Task: estimate the r²SCAN result for Cu2InGaS4 in #82.
Answer: hole Fröhlich polaron binding energy 24 meV and Fröhlich polaron binding energy E_p (electron) 9 meV

Q: What does r²SCAN give for Sc4C3 in #220?
A: The hole Fröhlich polaron binding energy is 17 meV and the Fröhlich polaron binding energy E_p (electron) is 22 meV.